First-principles data

Compound	Case	Theory	Remark	log10 of the net rate per site in s⁻¹ at 150 °C, ignoring competing reactions	log10 of the net rate per site in s⁻¹ at 250 °C, ignoring competing reactions	log10 of the net rate per site in s⁻¹ at 350 °C, ignoring competing reactions
amorphous HfO₂ surface with an OH density of 6.7 nm⁻²	reaction O-[C3H9Si]* + ZrCp(NMe2)3 → O-Zr(C5H5)(NMe2)2* + [C3H9Si]NMe2 (ZrCp(NMe2)3 = (cyclopentadienyl)tris(dimethylamido)zirconium) at a full inhibitor layer of (dimethylamino)trimethylsilane (bound by SiMe3(NMe2) + H* → SiC3H9* + C2H7N; 2.5 per nm²), 1.19 nm² supercell, gas pressure 10 Pa	transition-state theory on ωB97M-V//r2SCAN+rVV10	not checked against measurements; a higher saddle may lie on the way; a spectator ligand has slipped on or left its metal; from a constrained structure, not a true saddle; one patch of a glass that a learned potential made; with estimated vibrations	-28.1	-23.8	-20.8